Computed values

Ti (P63/mmc, No. 194), diffusion of interstitial Cu by r2SCAN (remark: this method missed its lab check) => energy of the highest saddle above the substitutional guest 2.02 eV
Ta (Im-3m), Ni migration by the interstitial mechanism by r2SCAN (remark: this method missed its lab check) => energy of the highest saddle above the substitutional guest 2.38 eV
Nb (Im-3m, No. 229), diffusion of interstitial Co by PBEsol on r²SCAN geometries (remark: the same calculation in r2SCAN missed its lab check) => energy of the highest saddle above the substitutional guest 2.20 eV
Zr (P63/mmc, No. 194), diffusion of interstitial Ni by RPBE on r²SCAN geometries (remark: the same calculation in r2SCAN missed its lab check) => energy of the highest saddle above the substitutional guest 0.54 eV